With DFT-r2SCAN, we obtain for a Ga atom (with a share of the trapped electrons; neighbours O at 1.88, 1.93 and 1.94 Å; nearest metal Zn at 2.46 Å; 3.49 Å from the defect) at interstitial H (charge -1; as a hydroxyl; nearest metals In at 2.3 Å, In at 2.5 Å, Zn at 2.5 Å, In at 2.6 Å and In at 2.8 Å) in a-InGaZnO (In:Ga:Zn = 4:2:3) (remark: such values missed their lab check; a learned potential made the glass; metals trap two of the electrons, and in HSE06 such forms are almost never as stable as charge +1) a NQCC C_Q for Ga-71 of -28.1 MHz and a ηQ of 0.24.
Calculations on a Ga atom (bonded to 5 O; to 4 O without the defect; 2.86 Å from the defect) at interstitial H (charge -1; as a hydroxyl; nearest metals In at 2.6 Å, In at 2.6 Å, In at 2.7 Å, Ga at 2.8 Å and Ga at 2.9 Å) in non-crystalline In-Ga oxide of metal composition In:Ga = 3:1 with HSE06 on r2SCAN geometries (remark: such values missed their lab check; a learned potential made the glass; it may ionize in a larger cell; metals trap two of the electrons, and in HSE06 such forms are almost never as stable as charge +1) yield a NQCC C_Q for Ga-71 of -14.2 MHz.
With r2SCAN with semicore states, we obtain for a Ga atom (bonded to 4 O at 1.80 to 1.92 Å) in a-InGaZnO4 (sample 4, generated by quenching, no defect introduced) (remark: such values missed their lab check; a learned potential made the glass) a NQCC C_Q for Ga-71 of 24.3 MHz.
Calculations on a Ga atom (bonded to 4 O; 3.44 Å from the defect) at an O vacancy holding one H (charge -1; as H on metal; the missing O was bonded to 3 Ga; nearest metals Ga at 1.6 Å, Ga at 1.9 Å, Ga at 2.4 Å, Ga at 3.2 Å and Ga at 3.5 Å) in a-Ga2O3 with HSE06 on r2SCAN geometries (remark: such values missed their lab check; a learned potential made the glass; metals trap two of the electrons, and in HSE06 such forms are almost never as stable as charge +1) yield a NQCC C_Q for Ga-71 of 19.9 MHz.
Calculations on a Ga atom (bonded to 4 O; to 5 O without the defect; 2.23 Å from the defect) at an O vacancy (charge +2; the missing O was bonded to 2 Ga and 2 Zn; nearest metals Ga at 2.2 Å, Ga at 2.4 Å, Zn at 2.5 Å, Zn at 2.7 Å and Ga at 3.0 Å) in amorphous Ga-Zn oxide (Ga:Zn = 5:1) with HSE06 on r2SCAN geometries (remark: such values missed their lab check; a learned potential made the glass; includes a lasting rearrangement of the glass) yield a NQCC C_Q for Ga-71 of 20.0 MHz.
Calculations on a Ga atom (with a share of the trapped electrons; neighbours O at 1.84, 1.89 and 1.95 Å; nearest metal Zn at 2.37 Å; 2.61 Å from the defect) at an O vacancy holding one H (charge -1; as H on metal; the missing O was bonded to 3 In and 1 Ga; nearest metals In at 1.8 Å, In at 2.4 Å, Ga at 2.6 Å, In at 3.5 Å and In at 3.6 Å) in a-InGaZnO (In:Ga:Zn = 2:1:1) with HSE06 on r2SCAN geometries (remark: such values missed their lab check; a learned potential made the glass; it may ionize in a larger cell; metals trap two of the electrons, and in HSE06 such forms are almost never as stable as charge +1; includes a lasting rearrangement of the glass) yield a NQCC C_Q for Ga-71 of -23.9 MHz and a ηQ of 0.42.
With HSE06 on r2SCAN geometries, we obtain for a Ga atom (bonded to 4 O; 3.73 Å from the defect) at an O vacancy holding two H (charge +2; as one H on metal and a hydroxyl; the missing O was bonded to 1 Ga and 3 Zn; nearest metals Ga at 1.8 Å, Zn at 2.1 Å, Zn at 2.3 Å, Zn at 2.8 Å and Zn at 3.3 Å) in a-InGaZnO (In:Ga:Zn = 1:3:6) (remark: such values missed their lab check; a learned potential made the glass; the structure isn't a minimum in HSE06) a NQCC C_Q for Ga-71 of 11.2 MHz.
Calculations on a Ga atom (bonded to 4 O; 3.79 Å from the defect) at an O vacancy (charge +2; the missing O was bonded to 2 In and 1 Zn; nearest metals In at 2.2 Å, In at 2.5 Å, Zn at 2.7 Å, Ga at 3.4 Å and Ga at 3.5 Å) in a-InGaZnO (In:Ga:Zn = 1:3:2) with DFT-r2SCAN (remark: such values missed their lab check; a learned potential made the glass; includes a lasting rearrangement of the glass; the sign means little, as η is near 1) yield a NQCC C_Q for Ga-71 of -18.9 MHz and a ηQ of 0.98.
Calculations on a Ga atom (bonded to 4 O; to 5 O without the defect; 2.51 Å from the defect) at an O vacancy holding one H (charge -1; as H on metal; the missing O was bonded to 3 In and 1 Ga; nearest metals In at 1.7 Å, Ga at 2.2 Å, In at 2.2 Å, Ga at 2.5 Å and Ga at 3.5 Å) in amorphous In-Ga oxide (In:Ga = 2:1) with HSE06 on r2SCAN geometries (remark: such values missed their lab check; a learned potential made the glass; metals trap two of the electrons, and in HSE06 such forms are almost never as stable as charge +1) yield a NQCC C_Q for Ga-71 of -26.1 MHz.
Calculations on a Ga atom (bonded to 4 O at 1.80 to 1.90 Å) in a-InGaZnO (In:Ga:Zn = 2:1:2) (sample 3, generated by quenching, no defect introduced) with LAK on r2SCAN geometries (remark: such values missed their lab check; a learned potential made the glass) yield a NQCC C_Q for Ga-71 of 19.7 MHz.
Calculations on a Ga atom (bonded to 4 O; 3.86 Å from the defect) at an O vacancy (charge +2; the missing O was bonded to 3 Ga; nearest metals Ga at 2.0 Å, Ga at 2.2 Å, Ga at 2.3 Å, Ga at 3.2 Å and Ga at 3.9 Å) in non-crystalline In-Ga oxide of metal composition In:Ga = 1:5 with HSE06 on r2SCAN geometries (remark: such values missed their lab check; a learned potential made the glass) yield a NQCC C_Q for Ga-71 of -18.9 MHz.
With LAK on r2SCAN geometries, we obtain for a Ga atom (bonded to 6 O; to 4 O without the defect; 3.95 Å from the defect) at interstitial H (charge -1; as H on metal; nearest metals In at 1.9 Å, In at 2.0 Å, Zn at 2.8 Å, In at 2.9 Å and Ga at 3.2 Å) in a-InGaZnO (In:Ga:Zn = 1:4:1) (remark: such values missed their lab check; a learned potential made the glass; usually not the lowest form at this charge) a NQCC C_Q for Ga-71 of 26.3 MHz.
Calculations on a Ga atom (neighbours O at 1.85, 1.89, 1.89 and 2.02 Å; H at 1.76 Å; nearest metal In at 2.91 Å; 1.76 Å from the defect) at interstitial H (charge -1; as H on metal; nearest metals Ga at 1.8 Å, In at 2.0 Å, In at 2.7 Å, In at 3.1 Å and In at 3.4 Å) in non-crystalline In-Ga oxide of metal composition In:Ga = 1:1 with DFT-r2SCAN (remark: such values missed their lab check; a learned potential made the glass; usually not the lowest form at this charge; includes a lasting rearrangement of the glass) yield a NQCC C_Q for Ga-71 of -18.9 MHz and a ηQ of 0.32.